Computed values

When a C atom (in a molecule with no bond to the surface; bonded to 3 H and Si; one of 2 alike) of intact adsorbed SiMe2(NMe2)2 on amorphous SiO₂ with 4.1 OH groups/nm² (at a coverage of 0.69/nm²) is calculated with r2SCAN on r2SCAN+rVV10 geometries (remark: one small patch, and a learned potential made the glass; the surface is metastable, as it has a lower form), the Bader atomic charge q(C) in the electronic ground state is -0.74 e, the Bader charge on core-ionised C, counting the hole's positive charge is -1.38 e, the adsorbate Bader electron gain in the core-hole state (overstates charge transfer) is 0.05 and the range of initial-state C 1s core-level shifts among like atoms (max − min) is 0.09 eV.